Calculated properties

crystal; system; theory; remark; energy relative to the polar phase [meV per 8-atom cell]
single NbOI2-type layer of NbOFCl placed with F at the top and Cl at the bottom; in a form with the cell's two metals shifted opposite ways, on its own relaxed lattice; PBEsol; not checked against measurements; -4.12
single layer of NbOI2-structured TaOClBr with Cl and Br alternating on the bridging sites and the metal atoms paired across Cl; in a form with no polar shift, on its own relaxed lattice; LDA; "not checked against measurements; it has no polar well"; 0.0
2D NbOCl2 (monolayer, NbOI2 prototype); at +4% strain along the halogen-bridged axis with the other axis held, in a form with the cell's two metals shifted opposite ways, on the polar form's lattice; r2SCAN; not checked against measurements; 6.76
2D TiOCl2 (monolayer, NbOI2 prototype); in a form with the cell's two metals shifted opposite ways, on the polar form's lattice; LDA; not checked against measurements; 3.35